r²SCAN+U run on Ni16MoSi7O32 [P-43m] finished: E_f = -1.98 eV atom⁻¹
DFT (r2SCAN) run on Y5O4 [P63/mmc] finished: magnetization M = 0.00 μ_B/atom
DFT (r2SCAN) run on AlLu2Tl3Cl18 [P2_12_12] finished: magnetization M = 0.00 μ_B/atom
DFT (r2SCAN) run on Hg2Zr4C3 [P-3m1] finished: mass per unit volume = 9.08 g cm⁻³, E_hull (compound itself excluded from the hull) = -17 meV atom⁻¹, atomisation energy per atom = 5.97 eV atom⁻¹, density of states at the Fermi level = 0.19 per eV per atom
r²SCAN+U+rVV10 run on Mn5O12Te2 [P-1] finished: bulk modulus B = 69 GPa
DFT (r2SCAN) run on Ti7LaN8 [Fm-3m] finished: magnetization M = 0.00 μ_B/atom
r²SCAN+rVV10 run on ordered Ge0.25Si0.75 [R-3m] finished: calculated bandgap = 0.57 eV
r²SCAN+rVV10 run on CdPbSrF6 [P-3m1] finished: shear elastic modulus = 28 GPa, modulus of elasticity in tension = 77 GPa
r²SCAN+D4 run on HgLaSb [Cmcm] finished: mean atomic volume = 31.1 Å³ per atom
r²SCAN+rVV10 run on (001)-oriented magnesium gallium selenide surface [P2/m] finished: surface energy = 0.13 J m⁻²
DFT (r2SCAN) run on Mo3ZrN6 [Pmn2_1] finished: E_f = -0.87 eV atom⁻¹
DFT (r2SCAN) run on LiSiB [Pnma] finished: lowest antisite pair formation energy = 1.84 eV
DFT (r2SCAN) run on Ga12Mg17 [I-43m] finished: E_f = -0.11 eV atom⁻¹
r²SCAN+rVV10 run on La8Ba [I4/mmm] finished: shear elastic modulus = 11 GPa, modulus of elasticity in tension = 28 GPa
DFT (r2SCAN) run on Al4GaTi2Ge [C2/m] finished: E_f = -0.43 eV atom⁻¹
r²SCAN+rVV10 run on Zn3IO5F3 [Cmmm] finished: E_f = -1.52 eV atom⁻¹
r²SCAN+rVV10 run on FrRaSiPN4 [Cmc21], (010) surface finished: electron affinity (semilocal DFT) = -1.15 eV, ionization potential (semilocal DFT) = 1.53 eV
r²SCAN+rVV10 run on La7BiO12 [Pa-3] finished: mean atomic volume = 18.1 Å³ per atom
DFT (r2SCAN) run on Hf9Si8N16 [C2/m], spin-restricted finished: E_f = -1.39 eV atom⁻¹
r²SCAN+U run on manganese(III) phosphate [C2/c] finished: mass per unit volume = 3.76 g cm⁻³, E_hull (compound itself excluded from the hull) = -35 meV atom⁻¹; vs measured: MnPO4 (purpurite, Pnma): density 3.4 g/cm³
r²SCAN+rVV10 run on ordered AlSb0.5As0.5 [P3m1] finished: bulk modulus B = 65 GPa
hybrid DFT (HSE06) run on CrCoO3 [R-3] finished: maximum on-site magnetic moment = 2.39 Bohr magnetons, magnetization = 0.00 T, E(lowest non-FM order) − E(FM) = -66 meV per magnetic atom
DFT (r2SCAN) run on RePt2 [P63/mmc], (0001) surface finished: surface energy = 1.74 J m⁻²
DFT (r2SCAN) run on pentalithium aluminate [Pbca] finished: mass per unit volume = 2.29 g cm⁻³, E_hull (compound itself excluded from the hull) = -20 meV atom⁻¹, atomisation energy per atom = 4.68 eV atom⁻¹; vs measured: Li5AlO4 (phase not stated): density 2.22 g/cm³
DFT-PBEsol run on AuTi4Hf2C4Cl3 [C2/m] finished: mean atomic volume = 14.4 Å³ per atom
DFT (r2SCAN) run on AlIn31MgCa15O64 [R3m] finished: mass per unit volume = 5.52 g cm⁻³, E_hull (compound itself excluded from the hull) = 29 meV atom⁻¹, atomisation energy per atom = 4.86 eV atom⁻¹
r²SCAN+rVV10 run on H6SiC2P2O6 [R-3] finished: E_f = -1.43 eV atom⁻¹
band alignment in G0W0 (on r²SCAN's bands) run on (11-20)-oriented RaBON surface [R-3c] (remark: about 2.1 eV more on a face of like energy; the crystal distorts in a learned potential) finished: ionisation energy of the most stable surface (G₀W₀) = 2.98 eV, EA (G0W0) = -1.22 eV
hybrid DFT (HSE06) run on Zr10Lu12GeSiO42 [Cm] finished: calculated bandgap = 5.79 eV
r²SCAN+rVV10 run on MoInAs22Te12Se24 [P1] finished: bulk modulus B = 27 GPa
DFT (r2SCAN) run on CaYSc4O8 [Pmn21] finished: mean atomic volume = 11.7 Å³ per atom
hybrid DFT (HSE06) run on CuPt-ordered GaAlAs2 [R3m] finished: mean atomic volume = 22.9 Å³ per atom